DFT results

Task: estimate the r2SCAN+rVV10 on rescaled r2SCAN geometries result for the V_Al–H complex in titanium trialuminide [I4/mmm, No. 139] (the lowest of the inequivalent Al sites, H next to 2 Ti and 2 Al, including the vacancy's formation, H taken from H2 gas, removed Al referred to the pure element) (remark: not checked against measurements).
Answer: solution energy (without zero-point energy) 2.19 eV and solution energy (with zero-point energy from r2SCAN) 2.20 eV

Q: What does HSE06 on r2SCAN geometries give for an extra La atom in amorphous SiOCN with 11% H (charge +2, Fermi level at mid-gap, mean over cells' lowest sites) (remark: not checked against measurements; the glass is a bond-switching model; charge or spin leaves the guest in some cells)?
A: The solution energy (against a free La atom) is -4.01 eV.

Q: What does RPBE on rescaled r2SCAN geometries give for the V_Cu–C complex in copper dialuminide [I4/mcm, No. 140] (C next to 5 Al, including the vacancy's formation, C taken from diamond, removed Cu referred to the pure element) (remark: not checked against measurements)?
A: The solution energy (without zero-point energy) is 1.85 eV.

Task: estimate the PBE0-D3(BJ) on r2SCAN+rVV10 geometries result for one N2 molecule in amorphous SiBCN (hydrogen content 8 at.%, cell composition Si₂₈B₂₄N₅₄C₈H₁₀) (at one cell's lowest site, centred 3 Å from the nearest atom of the undisturbed glass, closest contact N to H 2.62 Å) (remark: not checked against measurements; the glass is a bond-switching model; for the intact gas, which may also react with the glass).
Answer: solution energy (from the free gas, negative if bound) -0.33 eV

Q: What does r2SCAN on r2SCAN+rVV10 geometries give for one triplet O2 molecule in amorphous SiO2 with one OH group to six Si (modelled as Si36O75H6) (at one cell's lowest site, centred 3.2 Å from the nearest atom of the undisturbed glass, closest contact O to O 3.13 Å) (remark: not checked against measurements; the glass is a bond-switching model; the search can miss sites where the gas takes an electron or reacts)?
A: The solution energy (from the free gas, negative if bound) is -0.13 eV.

Task: estimate the PBEsol on r2SCAN geometries result for Ir interstitial in a-Ta₄₀W₃₅Si₂₅ (relaxed from the largest voids, mean over sites) (remark: not checked against measurements; a learned potential made the glass; the glass settled further at some sites).
Answer: solution energy (against bulk Ir) -0.38 eV

Task: estimate the PBE0-D3(BJ) on r2SCAN+rVV10 geometries result for one triplet O2 molecule in amorphous carbon-doped silicon oxide (SiCOH) with a methyl/Si molar ratio of two thirds (represented by Si₂₇C₁₈O₄₅H₅₄) (at one cell's lowest site, centred 2.67 Å from the nearest atom of the undisturbed glass, closest contact O to H 2.61 Å) (remark: not checked against measurements; the glass is a bond-switching model; the search can miss sites where the gas takes an electron or reacts).
Answer: solution energy (from the free gas, negative if bound) -0.18 eV

Q: What does rev-vdW-DF2 on r2SCAN+rVV10 geometries give for one Kr atom in amorphous Si₂N₂O network (at one cell's lowest site, centred 2.52 Å from the nearest atom of the undisturbed glass, closest contact Kr to O 2.74 Å) (remark: not checked against measurements; a learned potential made the glass)?
A: The solution energy (from the free gas, negative if bound) is 1.05 eV.

Task: estimate the RPBE on r2SCAN geometries result for Co on C's site in Ta2C [P-3m1] (rich limits set by the pure elements or spontaneous vacancies, ignoring other compounds) (remark: not checked against measurements).
Answer: solution energy (Ta-rich, Co from bulk Co) 3.69 eV and solution energy (C-rich, Co from bulk Co) 5.67 eV

Q: What does HSE06 on r2SCAN geometries give for an extra Ru atom in organosilicate glass (SiCOH) with CH2 as a quarter of its bridges (charge +2, Fermi level at mid-gap, mean over cells' lowest sites) (remark: not checked against measurements; the glass is a bond-switching model)?
A: The solution energy (against a free Ru atom) is 1.34 eV.

Task: estimate the HSE06 on r2SCAN geometries result for Ru interstitial in a-HfO₂ (charge -1, Fermi level at mid-gap, mean over cells' lowest sites) (remark: not checked against measurements; a learned potential made the glass; the glass settled further in some cells).
Answer: solution energy (against a free Ru atom) -0.77 eV

Q: What does r²SCAN give for a Cu-for-N substitution in Ta₄N₃ [I4/mmm, No. 139] (an ordered alloy, the lowest of the inequivalent sites) (remark: not checked against measurements)?
A: The solution energy (against bulk Cu and N2) is 5.63 eV.

Q: What does PBEsol on r2SCAN geometries give for a Ti-for-Ta substitution in tantalum carbide [Fm3̄m, No. 225] (rich limits set by the pure elements or spontaneous vacancies, ignoring other compounds) (remark: not checked against measurements)?
A: The solution energy (Ta-rich, Ti from bulk Ti) is -1.87 eV and the solution energy (C-rich, Ti from bulk Ti) is -2.30 eV.

Task: estimate the r²SCAN result for an Ag-for-N substitution in titanium nitride [Fm3̄m, No. 225] (rich limits set by the pure elements or spontaneous vacancies, ignoring other compounds) (remark: not checked against measurements).
Answer: solution energy (Ti-rich, Ag from bulk Ag) 6.07 eV and solution energy (N-rich, Ag from bulk Ag) 8.29 eV

Task: estimate the r²SCAN result for an extra Sb atom in organosilicate glass (SiCOH) with CH2 as a quarter of its bridges (charge +1, Fermi level at mid-gap, mean over cells' lowest sites) (remark: not checked against measurements; the glass is a bond-switching model).
Answer: solution energy (against bulk Sb) 3.02 eV and solution energy (against a free Sb atom) 0.48 eV

Task: estimate the PBE0-D3(BJ) on r2SCAN+rVV10 geometries result for one He atom in amorphous Si₄O₅N₂ network (at one cell's lowest site, centred 2.92 Å from the nearest atom of the undisturbed glass, closest contact He to O 2.93 Å) (remark: not checked against measurements; a learned potential made the glass).
Answer: solution energy (from the free gas, negative if bound) -0.05 eV

Q: What does r²SCAN give for a Co-for-Al substitution in nickel monoaluminide [Pm3̄m, No. 221] (rich limits set by the pure elements or spontaneous vacancies, ignoring other compounds) (remark: not checked against measurements)?
A: The solution energy (Ni-rich, Co from bulk Co) is 0.18 eV and the solution energy (Al-rich, Co from bulk Co) is 1.23 eV.

Task: estimate the r2SCAN+rVV10 on rescaled r2SCAN geometries result for interstitial Cl in Ru [P63/mmc] (most stable site, Cl taken from HCl with release of H2) (remark: not checked against measurements; the small cell strains the interstitial, raising its energy).
Answer: solution energy (without zero-point energy) 7.70 eV and solution energy (with zero-point energy from r2SCAN) 7.73 eV

Q: What does r2SCAN on r2SCAN+rVV10 geometries give for one H2 molecule in amorphous Si₃N₄ network (at one cell's lowest site, centred 2.46 Å from the nearest atom of the undisturbed glass, closest contact H to N 2.21 Å) (remark: not checked against measurements; a learned potential made the glass; for the intact gas, which may also react with the glass)?
A: The solution energy (from the free gas, negative if bound) is 0.29 eV.

Task: estimate the PBEsol on r2SCAN geometries result for an extra La atom in amorphous SiOₓ with x = 1.5 (charge +2, Fermi level at mid-gap, mean over cells' lowest sites) (remark: not checked against measurements; the glass is a bond-switching model; the glass settled further in some cells).
Answer: solution energy (against bulk La) 1.12 eV and solution energy (against a free La atom) -3.62 eV

Task: estimate the HSE06 on r2SCAN geometries result for Pb interstitial in a-SiO₂ (charge +2, Fermi level at mid-gap, mean over cells' lowest sites) (remark: not checked against measurements; a learned potential made the glass).
Answer: solution energy (against a free Pb atom) -0.89 eV

Q: What does rev-vdW-DF2 on r2SCAN+rVV10 geometries give for one N2 molecule in borophosphosilicate glass with three B and two P to 14 Si (modelled as Si28B6P4O75) (at one cell's lowest site, centred 2.88 Å from the nearest atom of the undisturbed glass, closest contact N to O 2.84 Å) (remark: not checked against measurements; the glass is a bond-switching model)?
A: The solution energy (from the free gas, negative if bound) is -0.20 eV.

Task: estimate the r²SCAN result for a Ga-for-Si substitution in titanium disilicide [Fddd, No. 70] (remark: not checked against measurements).
Answer: solution energy (against bulk Ga and bulk Si) 0.47 eV

Task: estimate the optB86b-vdW on r2SCAN geometries result for a W-for-Si substitution in nickel monosilicide [Pnma, No. 62] (rich limits set by the pure elements or spontaneous vacancies, ignoring other compounds) (remark: not checked against measurements).
Answer: solution energy (Ni-rich, W from bulk W) 2.15 eV and solution energy (Si-rich, W from bulk W) 3.13 eV